crystal, functional, remark, result
crystalline Nb3Zr on amorphous ZrO2 with 2 O/nm² between them, DFT (r2SCAN), a learned potential made the glass, "Φm,vac (separated metal slab) 4.279 eV; unrelaxed work of separation 3.445 J/m2"
rhombohedral cesium dichloroiodide (11-20)/silica(100) [P4_12_12] heterostructure, r2SCAN+rVV10 with HSE06 band edges, -, valence band offset (film relative to the substrate) 0.96 eV; conduction band offset (film relative to the substrate) -3.39 eV